DFT results

HfWO4 in P2_1, #4 by r2SCAN+U → heat of formation -2.9 eV atom⁻¹
Sr2ZnTl2Sn in P3m1, #156 by DFT-r2SCAN → heat of formation -0.5 eV atom⁻¹
ZnIn2GeN4 in I-4, #82 by DFT-r2SCAN → heat of formation -0.2 eV atom⁻¹
Sn2(PO4)F in P-42_1m, #113 by r2SCAN+rVV10 → heat of formation -2.0 eV atom⁻¹
Hf3O5 in P-1, #2 by DFT-r2SCAN → heat of formation -3.5 eV atom⁻¹
Mn2Sc2Se5 in R3m, #160 by r2SCAN+rVV10 → heat of formation -1.5 eV atom⁻¹
Li5MgSbTe2 in P3m1 by r2SCAN+rVV10 → heat of formation -1.0 eV atom⁻¹
CaZn3S4 in Pmn2_1, #31 by DFT-r2SCAN → heat of formation -1.3 eV atom⁻¹
ZrWS5 in Pc by r2SCAN+rVV10 → heat of formation -1.2 eV atom⁻¹
ZrSi2N4 in I-4, #82 by DFT-r2SCAN → heat of formation -1.3 eV atom⁻¹
NaLiCdGe in Pnma, #62 by DFT-r2SCAN → heat of formation -0.3 eV atom⁻¹
Ge2O(BO3)2 in C2, #5 by DFT-r2SCAN → heat of formation -2.1 eV atom⁻¹